Computed values

With DFT-HSE06, we obtain for the O<sub>i</sub> defect in ferroelectric orthorhombic hafnium dioxide (overall spin moment 0 μB when the defect charge is +2, 1 μB when it is +1, metastable arrangement when it is +1) (remark: one charge is never the lowest (negative U)) a configuration-coordinate difference ΔQ between the q = +2 and q = +1 equilibrium geometries of 3.88 amu^½ Å and a maximum displacement of any atom between the q = +2 and q = +1 geometries of 0.36 angstrom.
With r²SCAN+rVV10, we obtain for a shorted capacitor of wurtzite Al0.67Sc0.33N (0001) on Mo(110) and under Ti-ended TiN(111) (8 cation planes thick, ordered alloy with zigzag chains of the rarer cation, bcc Mo and rock-salt TiN strained to fit the film, abrupt single-domain model, polarized away from the top interface, planes counted from the interface that the polarization points away from) (remark: not checked against measurements; the top electrode is strained by up to 5.6%) a mean QTAIM charge of the cations in cation plane 7 of 2.22 e and a mean QTAIM charge of the cations in cation plane 8 of 2.03 e.
Calculations on a Ta atom (in C8H24N4Ta; bonded to 4 N, and to 3 O of the surface) of the adsorbed product of the step Ta(NMe2)5 → Ta(NMe2)4* + NMe2* on bare anatase TiO2(101) (coverage 0.86 per nm²) with r²SCAN ΔSCF on r²SCAN+rVV10 geometries (remark: its lab check passed, but had no case like this; its calibration, in a metal, may not carry over; the product may have lower forms; less sure for a transition metal in a compound) yield an E<sub>B</sub>(Ta 4f7/2) (adsorbate-free surface E<sub>vac</sub> = 0, calibrated to one experimental line) of 31.56 eV.
With ωB97X-D3(BJ), we obtain for the gas-phase formation of GeCl<sub>3</sub>PH<sub>2</sub> and HCl from GeCl<sub>4</sub> and PH<sub>3</sub> by protonolysis a S(products) − S(reactants) at 298 K and 1 bar of 17.4 J/(mol K) and a ΣZPE(products) − ΣZPE(reactants) of -1.8 kJ mol⁻¹.
With ωB97X-D3(BJ), we obtain for gaseous RhH(CH2CHCH2)(SH)(CO)2 (remark: a species has a lower, rearranged form) an electric dipole moment of 3.87 D.
With DFT-r2SCAN, we obtain for Si (Fd-3m) with Be on 0.781% of the Si sites (3.9×10²⁰ cm⁻³) (periodic array of neutral dopants, at the undoped r2SCAN lattice, no spin-orbit coupling) (remark: not checked against measurements) an energy shift upon doping of the lowest component of the split valence band maximum of -0.401 eV, a spectral weight w of the lowest-lying state split from the VB edge of 13 %, a change in energy with doping of the next-to-lowest level arising from valence band edge splitting of 0.144 eV and a spectral weight of the second-lowest sublevel of the split valence band edge of 87 %.
Calculations on the aqueous oxidation of the Si-Si bond of SiH3-SiH3 (a cluster model of silicon) by H2O2 (2 further explicit waters, etchant at 1 mol/L, an alternative to the lowest path found, multistep oxidation) with ωB97M-V/C-PCM//B3LYP-D4 (remark: this method missed its lab check; a structure keeps a stray imaginary mode) yield a Gibbs free energy barrier at 25 °C (largest rise from the reactants or any preceding minimum) of 129.3 kJ mol⁻¹.
Calculations on a Hf atom (bonded to 6 O at 1.98 to 2.17 Å; 4.1 Å from the defect's centre; 3.3 Å into the amorphous Hf0.5Zr0.5O2 from the interface) at interstitial H (charge +2; spin moment 1 μB; 5.0 Å into the amorphous Hf0.5Zr0.5O2 from the interface) in a stack of amorphous Hf0.5Zr0.5O2 on amorphous SiO2 with HSE06 ΔSCF (remark: atoms' shifts narrowly missed their lab check; one small model of the interface; the mean of any spin-split line; the frozen core made Hf's shifts 21% too large in test molecules) yield a ΔBE(Hf 4f) vs. the interior mean of defect-free amorphous Hf<sub>0.5</sub>Zr<sub>0.5</sub>O<sub>2</sub> of 0.02 eV.
With HSE06 (partly with r²SCAN force constants) + T-matrix and Boltzmann transport, we obtain for Mn on Ga's site in ZnInGaO4 [R3m] (ordered model, neutral, 4 unpaired electrons, 1e20 defects/cm³) (remark: the same calculation in r2SCAN missed its lab check; leaves out scattering by the defect's spin or reorientation; the real, disordered material conducts heat much less well) an average inverse relaxation time for phonon-defect scattering at 0.5 THz (mass term only) of 0.00025 ns⁻¹, an average inverse relaxation time for phonon-defect scattering at 1 THz (mass term only) of 0.0039 ns⁻¹, an average inverse relaxation time for phonon-defect scattering at 1.5 THz (mass term only) of 0.022 ns⁻¹, an average inverse relaxation time for phonon-defect scattering at 2 THz (mass term only) of 0.058 ns⁻¹, an average inverse relaxation time for phonon-defect scattering at 3 THz (mass term only) of 0.090 ns⁻¹ and an average inverse relaxation time for phonon-defect scattering at 4 THz (mass term only) of 0.58 ns⁻¹.
Calculations on the m-WO<sub>3</sub>(001)-supported W_3 cluster (bare support) (lowest total energy among the structures sampled, no cluster-surface reaction) with rev-vdW-DF2 (remark: the same calculation in r2SCAN+rVV10 missed its lab check; may include a change of the surface itself; an atom lies within the surface; rests on an intact structure that is metastable against reacting with the surface; a cluster reacted with the surface in this method; the flat form may be barely stable, or a saddle; the flat form isn't level) yield an energy per atom above the bulk-metal reference of 2.22 eV and an E<sub>b</sub>/n relative to isolated gas-phase atoms (positive = bound) of 6.51 eV.
With DFT-PBEsol, we obtain for chlorine at the [1-10] tilt Σ3 (112) symmetric coincidence-site-lattice grain boundary in BCC W (one solute per 0.74 nm² of boundary area) (remark: only its sign in r2SCAN was checked against measurements) a Rice-Wang change in work of separation per solute atom, solute left in its as-cleaved position (negative if embrittling) of -5.26 eV.
Calculations on an ordered monolayer of the thiol C10H5F17S (R-SH → RS* + ½ H2, R = 1H,1H,2H,2H-perfluorodecyl) on bare tetragonal W2N(001), of the β-Mo2N type (2.18 molecules per nm², 2 per cell) with rev-vdW-DF2 (remark: not checked against measurements) yield a work function of the surface without the monolayer of 4.24 eV.
With rev-vdW-DF2, we obtain for an ordered monolayer of the phosphonic acid C11H23O3P (R-PO(OH)2 → RPO3H* + H*, R = undec-10-enyl, H* on a surface anion) on pristine AlN(10-10) (2.59 molecules per square nanometre, with 2 in the computational cell) (remark: this kind of calculation missed its lab check; such tilts were far too large; protons moved, so the layer isn't quite the equation's product) an average cant angle of the tails, measured from the surface normal of 62.5 degrees.
With RPBE//rev-vdW-DF2, we obtain for the reaction Al(CH3CH(CH2)CH3)3(g) + NiCp(NO)(g) → NiAl(s) + 4/5 CpH(g) + CH3CH(CH3)CH3(g) + 2 CH3C(CH2)CH3(g) + CO(g) + 3/5 H2(g) + 1/2 N2(g) (remark: this method missed its lab check, putting depositions too far uphill) a ΔE<sub>rxn</sub> (electronic) of -2.08 eV, a reaction free energy at 200 °C with each gas at 1 bar of -5.20 eV, a reaction free energy at 300 °C with each gas at 1 bar of -5.78 eV and a reaction free energy at 400 °C with each gas at 1 bar of -6.36 eV.
Calculations on an isolated Co adatom at the A step of stepped Ag(111) (square microfacet) with transition-state theory on RPBE with r²SCAN+rVV10's prefactor (remark: the same calculation in r2SCAN+rVV10 missed its lab check on barriers) yield a jump rate per path parallel to the step at its foot, 25 °C of 4.9e+06 s⁻¹, a jump rate per path parallel to the step at its foot, 100 °C of 7.5e+07 s⁻¹, a jump rate per path parallel to the step at its foot, 250 °C of 1.7e+09 s⁻¹ and a jump rate per path parallel to the step at its foot, 400 °C of 9.5e+09 s⁻¹.
With DFT-r2SCAN, we obtain for the (Al<sub>Si</sub> + C<sub>i</sub>) complex in 4H-carborundum [P6<sub>3</sub>mc] (4H polytype, charge +3, Cs symmetry, local vibrational mode: the 5th highest of 7 found about its light atoms, in a phonon gap) (remark: its lab check passed, but had no case like this; further local modes may be missing) a change in harmonic wavenumber when the defect's carbon-12 atom is replaced by carbon-13 of -2.9 1/cm and a Δν<sub>harm</sub> (¹²C→¹³C, one C at 2.12 Å from defect Al) of -6.7 1/cm.
Calculations on aqueous In-Sb scission with H<sub>3</sub>PO<sub>4</sub> as the etching species (In(OH)<sub>2</sub>(H<sub>2</sub>O)-SbH<sub>2</sub> cluster for InSb) (microsolvated by 3 extra waters, 1 mol/L etchant, metal binds the entering ligand first) with ωB97M-V/C-PCM//B3LYP-D4 (remark: this method missed its lab check; includes the metal's uptake of water; the metal may hold too few waters) yield a ΔG<sub>PC</sub> relative to isolated reactants (T = 25 °C) of -9.0 kJ mol⁻¹.
With DFT-HSE06, we obtain for Ga_Si near the a-SiO<sub>2</sub>/a-InGaZnO<sub>4</sub> interface (model 2) (interface 1, depth 2.8 Å into a-SiO<sub>2</sub>, 4 oxygen neighbors) (remark: one site in one model) a net spin polarization N↑ − N↓ in charge state -1 of 0.00 Bohr magnetons, a nearest-neighbor distance of the Ga atom, to O, charge state -1 of 1.800 angstrom and an IAO atomic charge of Ga for the defect in charge state -1 of 1.20 e.
With rev-vdW-DF2, we obtain for the band of the antisymmetric deformation of CH3 bonded to C (mixed with the scissor of CH2 bonded to C and N; 2 modes per cell) at the reacting site before the step O-Hf(NEtMe)(OH)2* + H2O → O-Hf(OH)3* + HNEtMe (earlier: Hf(NEtMe)4 binds at O-H and loses NEtMe as HNEtMe, then H2O replaces the grafted group's NEtMe with OH, releasing HNEtMe (twice)) on α-cristobalite SiO<sub>2</sub>(101) surface with 4.9 single silanol groups per nm² (supercell cross-section 1.6 nm²) (remark: not checked against measurements) an infrared intensity I<sub>⊥</sub> (per cell, field perpendicular to the surface plane) of 1.2 km/mol.
With ωB97M-V//ωB97X-D3(BJ), we obtain for the gas-phase dissociation GaMe3(thf)⁺ → GaMe3⁺ + THF (thf: tetrahydrofuran) (remark: not checked against measurements) an energy change on dissociation at 0 K of 1.60 eV.
With HSE06 on r²SCAN geometries, we obtain for an O atom (bonded to 1 In, 2 Ga and 1 Zn; 2.93 Å from the defect) at interstitial H (charge -1; as H on metal; nearest metals In at 1.8 Å, Ga at 2.0 Å, Zn at 2.0 Å, Ga at 2.8 Å and Ga at 3.1 Å) in amorphous phase of In-Ga-Zn-O with 3:2:1 cation stoichiometry (remark: such values missed their lab check; a learned potential made the glass; usually not the lowest form at this charge) a ¹⁷O NMR quadrupolar coupling parameter C_Q of 2.33 MHz.
Calculations on an Ir atom (bonded to 5 C, and to O and 3 Ir of the surface) of intact adsorbed (1,3-cyclohexadiene)(methylcyclopentadienyl)iridium on Ir(111)-(2×2) with 0.25 ML of O in fcc sites (coverage 0.98 × 10¹⁴ cm⁻²) with r²SCAN ΔSCF on r²SCAN+rVV10 geometries (remark: not checked against measurements; partly dissociated, with a bond stretched by over 18%; a bond of the surface opens; less sure for a transition metal in a compound) yield a core-level Ir 4f7/2 binding-energy shift (relative to Ir bonded to 9 C in gaseous Ir(MeCp)(chd), after adding the adsorbate-free surface's work function) of 0.22 eV, an initial-state part of the Ir 4f7/2 shift (relative to Ir bonded to 9 C in gaseous Ir(MeCp)(chd), after adding the adsorbate-free surface's work function) of 2.75 eV and a final-state (screening) part of the Ir 4f7/2 shift (relative to Ir bonded to 9 C in gaseous Ir(MeCp)(chd), after adding the adsorbate-free surface's work function) of -2.53 eV.
Calculations on the acid-hydrolysis transition state for the Hf-O bond of Hf(OH)<sub>3</sub>-OHf(OH)<sub>3</sub> (HfO<sub>2</sub> cluster) with H<sub>3</sub>O⁺ in water (6 further explicit waters, etchant at 1 mol/L, hydrolysis; at this point: Hf-O breaks) with B3LYP-D4/C-PCM yield a r(Hf–O_leaving) of 2.996 angstrom and an imaginary-mode frequency ν<sub>i</sub> (magnitude) of 76 1/cm.
With PBE0-D3(BJ) on r²SCAN+rVV10 geometries, we obtain for the reaction Si-O + NH3 → Si-NH2 + H-O of one molecule with one Si-O bond in Y<sub>2</sub>Si<sub>2</sub>O<sub>7</sub> with an amorphous structure (at one 1.61 Å bond of the attacked SiO4 unit, selected for low transition-state energy, the leaving O bound to 1 Si and 2 Y at 88° and 141° from the bond) (remark: a learned potential made the glass) a calculated band gap at Γ of the host cell before the molecule is added of 6.71 eV and a calculated E<sub>g</sub>(Γ) of the cell in the reactant complex of 6.74 eV.
With RPBE//r²SCAN+rVV10, we obtain for the reaction Ga* + 3 F* + 2 Ga(NMe2)3(g) → 3 GaF(NMe2)2(g) at the added Ga atom (originally bonded to 6 F) on GaF<sub>3</sub>(01-12) with one added GaF<sub>3</sub> unit (2.01 nm^2 surface supercell) (remark: r2SCAN+rVV10 missed its lab check on which materials etch) an overall reaction energy per atom removed of 0.10 eV.
With PBEsol on HSE06 geometries, we obtain for the Rh<sub>i</sub> defect in diamond cubic elemental silicon [Fd-3m] (charge +1, spin 1, about Td symmetry, nucleus: Si with 4 Si at 2.35 Å, 4.75 Å from the atom with the most spin, mean of 4 alike) (remark: not a gapped ground state in this method; the isotropic part lacks core polarization) an isotropic ²⁹Si hyperfine parameter A<sub>iso</sub> of 0.69 MHz and a ²⁹Si anisotropic hyperfine parameter b (with A∥ = a + 2b) of -0.02 MHz.
With r²SCAN with semicore states, we obtain for an O atom (bonded to 3 Ga at 1.82 to 1.93 Å) in In-Ga-O in the amorphous phase (In:Ga at. ratio 1:5) (non-defective cell, melt-quench realization 8) (remark: such values missed their lab check; a learned potential made the glass) a ¹⁷O NMR quadrupolar coupling parameter C_Q of 5.64 MHz.
Calculations on the B<sub>As</sub> defect in ordered AlSb<sub>0.125</sub>As<sub>0.875</sub> [F-43m] (ordered alloy, Wyckoff position 4b coordinated by 4 Al atoms at 2.48 Å on average, using elemental reservoirs) with DFT-HSE06 (remark: not checked against measurements) yield an E<sub>form</sub> (E<sub>F</sub> at midgap) of 3.37 eV, a lowest-formation-energy charge state at midgap of -2 e, a formation energy in the -1 charge state with the Fermi level at the valence band maximum of 4.46 eV and a formation energy in the -2 charge state with the Fermi level at the valence band maximum of 5.03 eV.
With rev-vdW-DF2, we obtain for atomic H on the stepped Rh(211) surface (1.4 H atoms/nm², most stable site) a vertical position of H above the clean surface's outermost atoms of 1.07 angstrom, a nearest-neighbor H–Rh distance of 1.76 angstrom and a H Bader charge of -0.16 e.
With PBEsol ΔSCF on r²SCAN+rVV10 geometries, we obtain for a C atom (bonded to 3 H and Si; one of 2 alike) of intact adsorbed SiMe2(NMe2)2 on bare Pt(111) (coverage 0.94 per nm²) (remark: not checked against measurements) an E<sub>B</sub>(C 1s) + Φ(adsorbate-free surface) − E<sub>B</sub>(C 1s, C bonded to 3 H and Si in SiMe2(NMe2)2 gas) of 0.37 eV.
With ωB97M-V//ωB97X-D3(BJ), we obtain for the gas-phase dissociative electron attachment e⁻ + Co(CO)2(NO)(PMe3) → Co(CO)2(NO)⁻ + PMe3 (remark: not checked against measurements; spin-contaminated) a thermochemical reaction threshold ΔE(0 K) of 0.02 eV.
Calculations on the reaction TaI* → Ta* + I* on Al-terminated Al<sub>3</sub>Ta(110) precovered with 17.2 Al per nm² (cell cross-section 1.4 nm^2) with RPBE//rev-vdW-DF2 (remark: this method puts whole depositions too far uphill; the surface itself rearranges; an adsorbed state may be short-lived) yield a reaction energy at infinite separation of the adsorbed species of 0.91 eV.